Calculated properties

1. 4H-silicon carbide, +1.6% biaxial strain in the (0001) plane: Tersoff (force field) strain energy per atom 9.476 meV per atom, ⟨σ<sub>∥</sub>⟩ (tension positive) 9.121 GPa
2. defect pyrochlore W<sub>2</sub>CsO<sub>6</sub>, +2% biaxial strain in the (001) plane: PET-OMat-S (machine-learned potential) volume 16.6 Å3/atom
3. Li2ScAlO4 (P-3m1): SevenNet-0 (machine-learned potential) (remark: without LO-TO splitting) highest optical phonon frequency at Γ 895 cm-1
4. SnMg<sub>2</sub>Se<sub>3</sub> (Immm, No. 71): PBE+D3(BJ) E<sub>f</sub> -0.94 eV atom⁻¹
5. tetragonal perovskite barium titanate: r²SCAN calculated direct gap E<sub>g</sub>,dir 2.850 eV [observed: smallest direct gap 3.05 eV (tetragonal, single crystal, 298 K, from k^2 extrapolation, optical absorption edge)]
6. ordered Sn<sub>0.25</sub>Ge<sub>0.125</sub>Si<sub>0.625</sub> (Cm, No. 8), +0.8% uniaxial strain along [001]: GGA-PBE strain energy per atom 0.423 meV per atom, σ (uniaxial, tension positive) 0.705 GPa
7. orthorhombic Ni<sub>3</sub>Ta, -2.4% uniaxial strain along [010]: GGA-PBE longest Ni bond length in the first coordination shell 2.705 Å, average strain perpendicular to the loading direction 0.661 %
8. ZrHfSrBaO<sub>6</sub> (P2/m, No. 10), at 4 GPa: HSE06@PBE calculated band gap E<sub>g</sub> 5.22 eV